{"formula": "a single Ag adatom at a B step (with a triangular microfacet) of Ti(0001)", "xc": "transition-state theory on PBEsol", "remark": "the same calculation in r2SCAN+rVV10 missed its lab check on barriers", "hopping rate per path along the step edge, at its foot, at 25 °C [s⁻¹]": 7e+08, "hopping rate per path along the step edge, at its foot, at 100 °C [s⁻¹]": 3.1e+09, "hopping rate per path along the step edge, at its foot, at 250 °C [s⁻¹]": 1.7e+10, "hopping rate per path along the step edge, at its foot, at 400 °C [s⁻¹]": 4.5e+10}
{"formula": "one adsorbed Ir atom at a B-type step (triangular microfacet) of Ir(111) with an alternating Ir–Sb step edge", "xc": "transition-state theory on RPBE with r²SCAN+rVV10's prefactor", "remark": "the same calculation in r2SCAN+rVV10 missed its lab check on barriers; the search for paths was incomplete; the adatom is metastable, as it's lower once it enters or rearranges the surface; a saddle lies slightly off the traced path; the added element's arrangement is assumed", "hopping rate per path along the step edge, at its foot, at 100 °C [s⁻¹]": 210}
{"formula": "lone Bi adatom at a step of Ni(100) whose edge runs along a close-packed row", "xc": "transition-state theory on r²SCAN+rVV10 with RPBE's prefactor", "remark": "this method missed its lab check on barriers", "hopping rate per path along the step edge, at its foot, at 25 °C [s⁻¹]": 510000, "hopping rate per path along the step edge, at its foot, at 100 °C [s⁻¹]": 1e+07, "hopping rate per path along the step edge, at its foot, at 250 °C [s⁻¹]": 3.1e+08, "hopping rate per path along the step edge, at its foot, at 400 °C [s⁻¹]": 2.1e+09}
{"formula": "a single Fe adatom at a close-packed step of Cu(100)", "xc": "transition-state theory on r²SCAN+rVV10", "remark": "this method missed its lab check on barriers", "hopping rate per path along the step edge, at its foot, at 25 °C [s⁻¹]": 1.3e+07, "hopping rate per path along the step edge, at its foot, at 100 °C [s⁻¹]": 1.5e+08, "hopping rate per path along the step edge, at its foot, at 250 °C [s⁻¹]": 2.5e+09, "hopping rate per path along the step edge, at its foot, at 400 °C [s⁻¹]": 1.2e+10}
{"formula": "a single Ag adatom at an A step (with a square microfacet) of Ru(0001)", "xc": "transition-state theory on PBEsol", "remark": "the same calculation in r2SCAN+rVV10 missed its lab check on barriers", "hopping rate per path along the step edge, at its foot, at 25 °C [s⁻¹]": 9.5e+06, "hopping rate per path along the step edge, at its foot, at 100 °C [s⁻¹]": 1.2e+08, "hopping rate per path along the step edge, at its foot, at 250 °C [s⁻¹]": 2.2e+09, "hopping rate per path along the step edge, at its foot, at 400 °C [s⁻¹]": 1.1e+10}
{"formula": "single Al adatom at an A step (with a square microfacet) of Zr(0001)", "xc": "transition-state theory on r²SCAN+rVV10 with PBEsol's prefactor", "remark": "this method missed its lab check on barriers; the slab's magnetism may be an artefact", "hopping rate per path along the step edge, at its foot, at 25 °C [s⁻¹]": 45000, "hopping rate per path along the step edge, at its foot, at 100 °C [s⁻¹]": 1.8e+06, "hopping rate per path along the step edge, at its foot, at 250 °C [s⁻¹]": 1.3e+08, "hopping rate per path along the step edge, at its foot, at 400 °C [s⁻¹]": 1.3e+09}
{"formula": "a single Mo adatom at an A step (with a square microfacet) of Zn(0001)", "xc": "transition-state theory on RPBE", "remark": "the same calculation in r2SCAN+rVV10 missed its lab check on barriers; the adatom is metastable, as it's lower once it enters or rearranges the surface; the adatom is partly embedded, or the surface buckles under it; probably depends on the cell's size; functionals disagree on its spin; the prefactor is assumed, and may be tenfold off", "hopping rate per path along the step edge, at its foot, at 25 °C [s⁻¹]": 0.012, "hopping rate per path along the step edge, at its foot, at 100 °C [s⁻¹]": 13, "hopping rate per path along the step edge, at its foot, at 250 °C [s⁻¹]": 44000, "hopping rate per path along the step edge, at its foot, at 400 °C [s⁻¹]": 4.2e+06}
{"formula": "lone Rh adatom at a step of V(110) whose edge runs along a close-packed row", "xc": "transition-state theory on PBEsol", "remark": "the same calculation in r2SCAN+rVV10 missed its lab check on barriers; the adatom is metastable, as it's lower once it enters or rearranges the surface", "hopping rate per path along the step edge, at its foot, at 25 °C [s⁻¹]": 880000, "hopping rate per path along the step edge, at its foot, at 100 °C [s⁻¹]": 1.7e+07, "hopping rate per path along the step edge, at its foot, at 250 °C [s⁻¹]": 4.9e+08, "hopping rate per path along the step edge, at its foot, at 400 °C [s⁻¹]": 3.1e+09}